formula, symmetry, system, method, remark, result
surface dissociation step C2H2* + * → CHC* + H* on Si/Ti-terminated Ti5Si3(0001), -, -, RPBE//rev-vdW-DF2, not checked against measurements; its magnetic state may differ from rev-vdW-DF2's; the program warned about an electronic state, reaction energy (each species adsorbed separately) -0.54 eV
"zinc- and zirconium-codoped wurtzite AlN, with 8.33% and 8.33% of cation sites occupied, respectively", -, "single-domain (0001) epitaxial film, +1% biaxial strain, alloy modeled by one Al40Zn4Zr4N48 SQS", r²SCAN, the same calculation in r2SCAN+rVV10 missed its lab check, "piezoelectric constant d33,f of a clamped film (along its normal) 6.45 pm/V"
clean Si(100)-p(2×2) surface with asymmetric dimers, -, "C atom (bonded to 3 H and Si; one of 3 alike) of intact adsorbed SiMe3(NMe2), adsorbed at an areal density of 0.85/nm²", r2SCAN+rVV10, -, bond length C-H 1.09 Å; bond length C-Si 1.86 Å; height above the adsorbate-free surface's top heavy atom 2.8 Å
an O vacancy near the interface of amorphous Al2O3 on amorphous InGaZn4O7, -, "5.2 Å into the amorphous Al2O3 from interface 1, total charge +1, reaction: H in the O vacancy → the vacancy + H on a nearby anion", HSE06, one path at one site in one model; the products have a lower arrangement; not checked against measurements, reaction energy (final less initial state) 2.58 eV
gaseous diisopropylzinc (Zn(iPr)2), -, "Zn atom (bonded to 2 C), free molecule", HSE06 ΔSCF on r2SCAN+rVV10 geometries, "its lab check passed, but lacked some of these elements; its calibration, in a metal, may not carry over", "core-level Zn 2p3/2 binding energy (from the vacuum level, calibrated to one measured line) 1028.23 eV"
4H-SiC, -, "F_{C}–V_{C}, global-minimum configuration found for each charge state", HSE06, not checked against measurements, "lowest principal value of the elastic dipole (positive if it expands the crystal) (charge +1, Fermi level at the valence band top) -18.0 eV; middle principal value of the elastic dipole (positive if it expands the crystal) (charge +1, Fermi level at the valence band top) 6.8 eV; highest principal value of the elastic dipole (positive if it expands the crystal) (charge +1, Fermi level at the valence band top) 23.0 eV"
"H/Co(0001) (θ = 1 ML, fcc hollows)", -, "reaction SiMe3(NMe2) → SiMe3* + NMe2* (with further changes of bonds; SiMe3(NMe2) = (dimethylamino)trimethylsilane), 0.84 nm² supercell", RPBE//r2SCAN+rVV10, "not checked against measurements; a product has no bond to the surface, and might desorb; other bonds change too", reaction energy (from the separated reactants to the adsorbed products) 2.72 eV
gas-phase dissociation W(NMe2) → W + NMe2, -, -, ωB97M-V//ωB97X-D3(BJ), "not checked against measurements; includes a large, rough spin-orbit shift; a ground state's spin is unsure", bond dissociation energy at 0 K 3.60 eV
Si2Cl6* decomposition to SiCl2SiCl3* + Cl* on the Si termination of C49-TiSi2(021) in the a < c < b cell setting, -, -, harmonic transition-state theory on RPBE//rev-vdW-DF2, -, "log10 of the backward rate constant in s⁻¹ (300 °C, per site at unit coverages) -0.9; log10 of the reaction probability per collision from the gas (300 °C) -16.4"
"a-SiO2 surface, OH coverage 4.1 nm⁻²", -, "etch step (*O)3Si(OH) + HF(g) + H2O(g) → (*O)2SiF(OH) + *OH + H2O(g) (HF breaking the Si-O back bond, with H2O as the proton's relay), reactant-state bonds at one Si centre: r(Si–O) = 1.59/1.61/1.64/1.65 Å, cell area = 1.45 nm²", r2SCAN+rVV10, "one patch of a glass that a learned potential made; one site of one small amorphous model; the surface is metastable, as it has a lower form", Bader charge of the reacting Si atom at the transition state 3.36 e; Bader charge of the reacting F atom at the transition state -0.85 e
monoclinic HfO2, P21/c, "P on Hf's site, net spin 1 μB at charge 0 and 0 μB at charge -1", DD-r2SCAN, one charge is never the lowest (negative U); such values missed their lab check, vertical emission energy if radiative (electron capture at charge 0) 1.88 eV; vertical photoionization energy (electron release from charge -1) 4.68 eV
[NbO(C3H2O4)(OH)(H2O)2] species in an aqueous medium, -, "distorted octahedral, singlet, ligand bound by 2 carboxyl O; ligand, in any protonation state: malonate", B3LYP-D4/C-PCM with no outer waters, -, O-H bond length of the most positive H 0.973 Å; zero-point energy 313.6 kJ/mol; coordination number of Nb 6
a-In–Ga–Zn–O with cation ratio In:Ga:Zn = 5:1:6, -, "Zn atom (neighbours O at 1.98, 2.02 and 2.05 Å; H at 1.89 Å; nearest metal Zn at 2.82 Å; 1.89 Å from the defect) at an O vacancy holding two H (charge +1; as two H on metals; the missing O was bonded to 4 Zn; nearest metals Zn at 1.8 Å, Zn at 1.9 Å, Zn at 1.9 Å, Zn at 2.1 Å and Ga at 3.5 Å)", LAK on r2SCAN geometries, a learned potential made the glass; the structure isn't a minimum in HSE06; the isotropic part lacks core polarization; this form is never the stable one in HSE06, isotropic ⁶⁷Zn hyperfine coupling -8.1 MHz; principal ⁶⁷Zn hyperfine value (smallest in size) -0.1 MHz; principal ⁶⁷Zn hyperfine value (middle in size) -11.4 MHz; principal ⁶⁷Zn hyperfine value (largest in size) -13.0 MHz
MgO, Fm-3m, "As on O's site, neutral, 1 unpaired electron", r²SCAN, -, on-site force constant of As (softest direction) 19.1 eV/Å²; on-site force constant of As (intermediate direction) 23.2 eV/Å²; on-site force constant of As (stiffest direction) 23.2 eV/Å²
wurtzite GaN with B on 16.7% of the cation sites, -, "(0001) film at -1% biaxial strain, one quasi-random Ga40B8N48 cell", r2SCAN+rVV10, not checked against measurements; functionals disagree widely, electromechanical coupling kt² 0.0 %
Σ67 (972)[-111] symmetric tilt grain boundary in fcc Cu, -, -, r²SCAN, this method missed its lab check, grain boundary energy 0.901 J/m²; excess volume per area 0.27 Å